First-principles data

Q: What does PBEsol on HSE06 geometries give for a carbon substitutional paired with cobalt in an interstitial position in diamond cubic Si (space group Fd-3m) (charge 0, spin 1/2, about C2v symmetry, nucleus: Si with 4 Si at 2.33 to 2.40 Å and 1 Co at 2.34 Å, 2.34 Å from the atom with the most spin, mean of 2 alike) (remark: the isotropic part lacks core polarization)?
A: The isotropic HFCC of ²⁹Si is -2.32 MHz and the anisotropic part b of the silicon-29 hyperfine interaction (where A∥ = a + 2b) is -5.43 MHz.

Task: estimate the HSE06 result for fluorine on the carbon site paired with phosphorus on the silicon site in 4H-SiC (space group P63mc) (4H polytype, charge +1, spin 1/2, on the hexagonal site of Si and the quasi-cubic site of C, about C1 symmetry, nucleus: Si with 4 C at 1.88 to 1.90 Å, 2.96 Å from the atom with the most spin) (remark: the isotropic part lacks core polarization).
Answer: isotropic HFCC of ²⁹Si -24.8 MHz and anisotropic part b of the silicon-29 hyperfine interaction (where A∥ = a + 2b) -2.00 MHz

Q: What does PBEsol on HSE06 geometries give for antimony on the silicon site in β-Si3N4 (charge 0, spin 1/2, about Cs symmetry, nucleus: Si with 4 N at 1.67 to 1.74 Å, 3.07 Å from the atom with the most spin, mean of 2 alike) (remark: this charge is never the stable one; the isotropic part lacks core polarization)?
A: The isotropic HFCC of ²⁹Si is -8.06 MHz and the anisotropic part b of the silicon-29 hyperfine interaction (where A∥ = a + 2b) is -2.48 MHz.